Computed values

Compound, Symmetry, System, Functional, Result
Mn2SSe, C222, +1.12% shear strain between [001] and [100], GGA-PBEsol, largest local magnetic moment (spin contribution) 3.935 μ_B
1T-HfSe2, P-3m1, -, PBE+D3(BJ), average volume per atom 24 Å^3/atom